Ni4AgCuSn2 (space group R-3m) by PET-OMat-S (machine-learned potential) => shear modulus (Hill average) 23.84 GPa, Young's modulus (Hill average) 67.68 GPa, elastic constant C11 224.7 GPa, elastic constant C12 114.2 GPa, elastic constant C13 88.92 GPa, elastic constant C33 230.2 GPa
Ba2NiOF5 (space group C2/c) by r²SCAN => largest spin moment on one atom 1.150 μB